SevenNet-l3i5 (machine-learned potential) run on rhombohedral Cr2Se3 [R-3], -1% biaxial strain in the (0001) plane finished: energy relative to the unstrained cell = 1.332 meV/atom, mean in-plane stress, positive in tension = -1.044 GPa
rMS-RPBEl run on thallium cadmium chromium chloride (TlCdCrCl₆) [#149] finished: largest spin moment on one atom = 2.911 μB
PBEsol+SOC run on Ba3Ce4O9 [R3] finished: density of states within about 0.4 eV of the Fermi level = 1.205 states/eV per atom, largest spin moment on one atom = 0.874 μB, largest orbital moment on one atom, in size = 0.486 μB
r²SCAN run on Mg3Co4Ga [P4/mmm] (remark: doubtful: it relaxed to a cell whose proportions differ from the given one's by over 8%) finished: magnetic moment = 0.4 μB per atom
GGA-PBEsol run on zirconium iron germanide (Zr₄Fe₇Ge₆) [#229] (remark: doubtful) finished: density of states within about 0.4 eV of the Fermi level = 0.759 states/eV per atom, spin polarisation near the Fermi level = -33.09 %, largest spin moment on one atom = 1.158 μB
r²SCAN run on intermetallic Y₂Pt₄CdGa [#164] finished: volume = 19 Å³ per atom
r²SCAN+rVV10 run on Pb2CaB6O12 [R-3], -2.25% biaxial strain in the (0001) plane finished: hole mass (harmonic mean over directions) = 1.546 m_e, energy relative to the unstrained cell = 8.368 meV/atom, mean in-plane stress, positive in tension = -4.963 GPa
r²SCAN+rVV10 run on nickel tantalum hydride (NiTa₂H₁₂) [#2] finished: formation energy = 0.1 eV per atom
mBEEF run on intermetallic LaPdCuZn [#160], (0001) plane strained biaxially by -1% finished: density of states within about 0.2 eV of the Fermi level = 0.573 states/eV per atom, mean Fermi velocity = 5.239 10⁵ m/s
DD-r²SCANH run on Sr₂BO₃Br [#150] finished: calculated smallest direct gap = 5.795 eV
GGA-PBEsol run on Cr5Sn [Cmmm] finished: volume = 13 Å³ per atom
GGA-PBEsol run on Zr6CuP2 [P-62m] finished: lattice constant a = 7.239 Å, lattice constant c = 3.629 Å, density = 6.785 g/cm³, mean distance to the nearest neighbour = 2.706 Å
GGA-PBEsol run on magnesium cobalt fluoride (MgCo₂F₆) [#162] finished: volume = 11 Å³ per atom
LDA run on intermetallic Mn₄NiGa₅ [#123] finished: density of states within about 0.2 eV of the Fermi level = 0.521 states/eV per atom, spin polarisation near the Fermi level = -24.33 %, largest spin moment on one atom = 2.436 μB
rVV10 run on CO₂ [#60] finished: electron effective mass = 0.71 electron masses
WC run on intermetallic WNi [#51] finished: density of states within about 0.2 eV of the Fermi level = 0.745 states/eV per atom, mean Fermi velocity = 3.925 10⁵ m/s